Simulation summary

Task: estimate the r2SCAN result for AgFeSe₂ (Pna2₁, No. 33).
Answer: energy gain of the most stable altermagnetic configuration over the lowest non-altermagnetic one 82.3 meV per magnetic atom, average altermagnetic spin splitting 0.015 eV and maximum altermagnetic spin splitting 0.14 eV